Simulation summary

Ta4W5 (I4/mmm, tetragonal) was studied in GGA-PBEsol, where its C33 equals 435.4 GPa, its C44 equals 91.73 GPa, its ν_VRH equals 0.335, its longitudinal sound speed in the polycrystalline material equals 4.652 km/s, its polycrystalline transverse sound velocity equals 2.320 km/s and its ΘD (elastic) equals 304.9 K.

Ge2Pd6Sc (P-62m, hexagonal) was studied in r²SCAN, where its C33 equals 155.1 GPa, its C44 equals 52.46 GPa, its ν_VRH equals 0.374, its longitudinal sound speed in the polycrystalline material equals 4.540 km/s, its polycrystalline transverse sound velocity equals 2.036 km/s and its ΘD (elastic) equals 274.6 K.

Pb2Pd6Sc (P-62m, hexagonal) was studied in r²SCAN, where its C33 equals 133.8 GPa, its C44 equals 30.20 GPa, its ν_VRH equals 0.374, its longitudinal sound speed in the polycrystalline material equals 3.777 km/s, its polycrystalline transverse sound velocity equals 1.692 km/s and its ΘD (elastic) equals 218.2 K.

Within GGA-PBEsol, Al2HfN6Ti7 (P3m1, trigonal) is found to have a C33 of 374.7 GPa, a C44 of 164.8 GPa and a ν_VRH of 0.202.

InAlS2 (I4/mcm) was studied in GGA-PBEsol, where its C33 equals 123.8 GPa, its C44 equals 25.33 GPa, its ν_VRH equals 0.228, its longitudinal sound speed in the polycrystalline material equals 4.439 km/s, its polycrystalline transverse sound velocity equals 2.636 km/s and its ΘD (elastic) equals 309.7 K.

CaNi2Ga2 (I4/mmm) was studied in GGA-PBEsol, where its C33 equals 129.2 GPa, its C44 equals 39.15 GPa, its ν_VRH equals 0.365, its longitudinal sound speed in the polycrystalline material equals 4.717 km/s, its polycrystalline transverse sound velocity equals 2.177 km/s and its ΘD (elastic) equals 288.7 K.

AgCuAl2Te4 (I-42m) was studied in SOGGA, where its C33 equals 73.08 GPa, its C44 equals 26.84 GPa, its ν_VRH equals 0.341, its longitudinal sound speed in the polycrystalline material equals 3.899 km/s, its polycrystalline transverse sound velocity equals 1.916 km/s and its ΘD (elastic) equals 210.9 K.

Within GGA-PBEsol, Pt2Sc3 (P-3m1, trigonal) is found to have a C33 of 184.4 GPa, a C44 of 56.02 GPa, a ν_VRH of 0.322, a longitudinal sound speed in the polycrystalline material of 4.563 km/s, a polycrystalline transverse sound velocity of 2.338 km/s and a ΘD (elastic) of 288.0 K.

Within GGA-PBEsol, Sc2ZrGa2 (P4/mbm) is found to have a C33 of 116.5 GPa, a C44 of 65.48 GPa, a ν_VRH of 0.268, a longitudinal sound speed in the polycrystalline material of 5.386 km/s, a polycrystalline transverse sound velocity of 3.034 km/s and a ΘD (elastic) of 373.9 K.

AlC2PV4 (P-6m2, hexagonal) was studied in GGA-PBEsol, where its C33 equals 360.1 GPa, its C44 equals 186.0 GPa, its ν_VRH equals 0.206, its longitudinal sound speed in the polycrystalline material equals 8.769 km/s, its polycrystalline transverse sound velocity equals 5.337 km/s and its ΘD (elastic) equals 783.4 K.

CaSn2SrZn2 (P3m1, trigonal) was studied in GGA-PBEsol, where its C33 equals 41.75 GPa, its C44 equals 46.88 GPa, its ν_VRH equals 0.200, its longitudinal sound speed in the polycrystalline material equals 3.983 km/s, its polycrystalline transverse sound velocity equals 2.439 km/s and its ΘD (elastic) equals 276.6 K.

Within GGA-PBEsol, Ag2V3 (I4/mmm, tetragonal) is found to have a C33 of 162.7 GPa, a C44 of 62.98 GPa, a ν_VRH of 0.352, a longitudinal sound speed in the polycrystalline material of 5.104 km/s, a polycrystalline transverse sound velocity of 2.439 km/s and a ΘD (elastic) of 334.9 K.

SrRhCoAs2 (I-4m2) was studied in GGA-PBEsol, where its C33 equals 93.08 GPa, its C44 equals 34.12 GPa, its ν_VRH equals 0.317, its longitudinal sound speed in the polycrystalline material equals 4.329 km/s, its polycrystalline transverse sound velocity equals 2.239 km/s and its ΘD (elastic) equals 282.7 K.

Au2KTe2Tl (P-3m1, trigonal) was studied in GGA-PBEsol, where its C33 equals 28.95 GPa, its C44 equals 12.49 GPa, its ν_VRH equals 0.316, its longitudinal sound speed in the polycrystalline material equals 2.571 km/s, its polycrystalline transverse sound velocity equals 1.332 km/s and its ΘD (elastic) equals 143.5 K.

Hf2Al (P63/mmc) was studied in HSE, where its C33 equals 225.9 GPa, its C44 equals 75.66 GPa, its frequency of the highest optical mode at Γ in the computed cell equals 305.9 cm-1, its ν_VRH equals 0.259, its longitudinal sound speed in the polycrystalline material equals 4.415 km/s and its polycrystalline transverse sound velocity equals 2.519 km/s.

SrRhGa3 (I4mm) was studied in GGA-PBEsol, where its C33 equals 123.7 GPa, its C44 equals 34.16 GPa, its ν_VRH equals 0.325, its longitudinal sound speed in the polycrystalline material equals 4.110 km/s, its polycrystalline transverse sound velocity equals 2.094 km/s and its ΘD (elastic) equals 258.3 K.

In2Ga2N3As (P3m1) was studied in GGA-PBEsol, where its C33 equals 214.5 GPa, its C44 equals 35.98 GPa, its ν_VRH equals 0.336, its longitudinal sound speed in the polycrystalline material equals 5.224 km/s, its polycrystalline transverse sound velocity equals 2.596 km/s and its ΘD (elastic) equals 344.4 K.

Within GGA-PBEsol, AgCo5Ti4 (P4/mmm, tetragonal) is found to have a C33 of 273.8 GPa, a C44 of 65.92 GPa, a ν_VRH of 0.361, a longitudinal sound speed in the polycrystalline material of 5.809 km/s, a polycrystalline transverse sound velocity of 2.707 km/s and a ΘD (elastic) of 388.4 K.

AgCu9 (P4/mmm) was studied in GGA-PBEsol, where its C33 equals 191.3 GPa, its C44 equals 78.02 GPa, its ν_VRH equals 0.347, its longitudinal sound speed in the polycrystalline material equals 4.962 km/s, its polycrystalline transverse sound velocity equals 2.401 km/s and its ΘD (elastic) equals 351.9 K.

Within GGA-PBEsol, Cl6LiRbSn (P312, trigonal) is found to have a C33 of 17.56 GPa, a C44 of 6.67 GPa, a ν_VRH of 0.306, a longitudinal sound speed in the polycrystalline material of 2.899 km/s, a polycrystalline transverse sound velocity of 1.534 km/s and a ΘD (elastic) of 165.1 K.

Within r²SCAN, AgBi6Pt (R-3, rhombohedral) is found to have a C33 of 41.30 GPa, a C44 of 18.29 GPa, a ν_VRH of 0.415, a longitudinal sound speed in the polycrystalline material of 2.289 km/s, a polycrystalline transverse sound velocity of 0.871 km/s and a ΘD (elastic) of 95.41 K.

Ge3MoNb4 (I4/mcm, tetragonal) was studied in GGA-PBEsol, where its C33 equals 357.0 GPa, its C44 equals 89.99 GPa, its ν_VRH equals 0.275, its longitudinal sound speed in the polycrystalline material equals 6.264 km/s, its polycrystalline transverse sound velocity equals 3.491 km/s and its ΘD (elastic) equals 459.5 K.

In3IrLa3Sn2 (P-62m, hexagonal) was studied in GGA-PBEsol, where its C33 equals 130.7 GPa, its C44 equals 59.58 GPa and its ν_VRH equals 0.242.

Within GGA-PBEsol, Bi2CaF8 (I4/mmm, tetragonal) is found to have a C33 of 101.2 GPa, a C44 of 18.92 GPa, a ν_VRH of 0.328, a longitudinal sound speed in the polycrystalline material of 4.090 km/s, a polycrystalline transverse sound velocity of 2.071 km/s and a ΘD (elastic) of 276.4 K.

Within GGA-PBEsol, Ni12SbSn3 (P4/mmm, tetragonal) is found to have a C33 of 286.2 GPa, a C44 of 106.0 GPa and a ν_VRH of 0.296.

Within HSE, As2CsKMg2 (P4mm, tetragonal) is found to have a C33 of 19.32 GPa, a C44 of 9.31 GPa, a ν_VRH of 0.204, a longitudinal sound speed in the polycrystalline material of 3.375 km/s, a polycrystalline transverse sound velocity of 2.058 km/s and a ΘD (elastic) of 218.4 K.

Within GGA-PBEsol, HgSe4Zn3 (P3m1, trigonal) is found to have a C33 of 116.3 GPa, a C44 of 19.55 GPa, a ν_VRH of 0.330, a longitudinal sound speed in the polycrystalline material of 3.822 km/s, a polycrystalline transverse sound velocity of 1.927 km/s and a ΘD (elastic) of 223.4 K.

Within HSE, SrAlSi2 (P-3m1) is found to have a C33 of 89.79 GPa, a C44 of 40.88 GPa and a ν_VRH of 0.217.

Within rVV10, TiPt2S5Se (P3m1) is found to have a C33 of 34.86 GPa, a C44 of 18.71 GPa and a ν_VRH of 0.242.

Ag2CuTaTe4 (P-42m, tetragonal) was studied in r²SCAN, where its C33 equals 49.12 GPa, its C44 equals 13.55 GPa, its ν_VRH equals 0.261, its longitudinal sound speed in the polycrystalline material equals 2.533 km/s, its polycrystalline transverse sound velocity equals 1.440 km/s and its ΘD (elastic) equals 152.0 K.

Pd4Si (P4/nbm, tetragonal) was studied in GGA-PBEsol, where its C33 equals 228.2 GPa, its C44 equals 28.62 GPa, its ν_VRH equals 0.398, its longitudinal sound speed in the polycrystalline material equals 4.829 km/s, its polycrystalline transverse sound velocity equals 1.990 km/s and its ΘD (elastic) equals 273.6 K. Measurements on Pd4Si (amorphous) find a Poisson's ratio of 0.416 (293 K).

LaFeAl2O6 (R3) was studied in GGA-PBEsol (remark: not the ground state), where its C33 equals 330.0 GPa, its C44 equals 86.82 GPa, its largest local magnetic moment (spin contribution) equals 3.868 Bohr magnetons and its ν_VRH equals 0.272.